DFT results

- gaseous GaBr3(thf)⁺, doublet, cation of: tribromo(tetrahydrofuran)gallium: ωB97X-D3(BJ) shortest Ga-Br distance (center to ligand) 2.221 Å, longest Ga-Br distance (center to ligand) 2.358 Å, Ga-O distance 1.905 Å, smallest Br-Ga-Br angle 76 degrees, largest Br-Ga-Br angle 127 degrees, smallest Br-Ga-O angle 106 degrees